Formula & Case & Functional & Remark & Closest approach of the molecule's O to any inhibitor H atom [Å] & z-position of the precursor Ru relative to the top heavy atom of the undisturbed layer [Å] & q$_{Bader}$ of the adsorbed molecule [e] \\
\hline
clean (110) surface of molybdenum & tricarbonyl(trimethylenemethane)ruthenium adsorbed on a full inhibitor layer of bis(dimethylamino)dimethylsilane (bound by SiMe2(NMe2)2 → SiC6H17N2* + ½ H2; 2.0 per nm²), surface cell area 1.54 nm² & r2SCAN+rVV10 & it binds more strongly between the inhibitors & 2.56 & 1.8 & -0.03 \\